YMgRh<sub>4</sub> (F-43m) | r²SCAN | density: 8.67 g/cm³ | energy above competing phases: 1 meV/atom | cohesive energy: 5.15 eV/atom | states at Fermi level: 0.64 per eV per atom
SrPd<sub>9</sub>Sn<sub>2</sub>P<sub>3</sub> (P6<sub>3</sub>/mmc) | r²SCAN | net magnetic moment: 0.00 μB per atom